DFT results

Calculations on the Crᵢ-B_Si complex in silicon-I (trigonal C_3v center, charge q = 0) with HSE06 at r²SCAN's lattice (remark: further local modes may be missing) yield a shortest B–Si bond length at the defect (64-site supercell, single k-point) of 2.065 angstrom.